## low-density amorphous structure of InGaZnO<sub>4</sub> at 4.75 grams per cubic centimetre, In atom (with a share of the trapped electrons; neighbours O at 2.16, 2.19 and 2.23 Å; nearest metal Zn at 2.62 Å; 1.71 Å from the defect) at an O vacancy holding one H (charge -1; as H on metal; the missing O was bonded to 1 In, 1 Ga and 1 Zn; nearest metals In at 1.7 Å, Zn at 1.8 Å, Ga at 2.3 Å, In at 3.7 Å and In at 4.2 Å)
LAK ΔSCF on r2SCAN geometries results
remark: not checked against measurements; a learned potential made the glass; metals trap two of the electrons, and in HSE06 such forms are almost never as stable as charge +1; without the cell's charged background, about 0.2 eV higher per unit of positive charge
In 3d core-level shift (CLS) from the mean In binding energy in the pristine film: -0.35 eV